First-principles data

Q: What does r2SCAN give for a neutral titanium-site vacancy (V_Ti) (site 1 of 2) in Ti2AlN (R3m) (28 atoms/cell)?
A: The mean outward relaxation of the nearest neighbours around the defect is 0.066 Å and the displacement d_max of the most displaced host atom is 0.091 Å.

Task: estimate the r2SCAN result for sulfur-site tellurium (Te_S) (next to 2 Sn and 1 Ti) in a sheet of TiSn3S2Se6 (25% Te doping) (remark: doubtful).
Answer: ionization energy 6.09 eV

Task: estimate the HSE06+D3(BJ) result for gallium-site germanium (Ge_Ga) (site 6 of 8) in Ga8TeSe5S2 (P1) (1/16 substitution) (remark: doubtful).
Answer: total spin moment per cell 0.500 μB and highest spin magnetic moment among all atomic sites 0.047 μB

Q: What does GAM give for Ni substituting for Pd (next to 4 Au, 7 Pd and 1 W) in WPd4Au (Pmmm) (1 in 24) (remark: doubtful: it includes the strain energy of another functional's geometry)?
A: The substitution energy is 0.44 eV.

Task: estimate the r2SCAN+D3(BJ) result for titanium-site tantalum (Ta_Ti) in orthorhombic CaTiO3 (Pnma) (1/8 substitution) (remark: doubtful).
Answer: total spin moment per cell 0.413 μB and highest spin magnetic moment among all atomic sites 0.063 μB

Q: What does HISS give for a neutral tantalum-site vacancy (V_Ta) (next to 3 S and 3 Se) in Ta2Mo2S3Se5 (P3m1) (36 atoms/cell)?
A: The density of states N(E) averaged over approximately EF ± 0.4 eV is 0.233 states/eV per atom.

Task: estimate the HSE06 result for BaSrCdAs2 (Cmc21).
Answer: volume per atom 30.7 Å^3/atom

Q: What does optB86b-vdW give for the (001) surface of Ni4InSn6 (I-42m) (4.7 Å film) (remark: doubtful: it includes the strain energy of another functional's geometry)?
A: The surface energy is 0.96 J m⁻².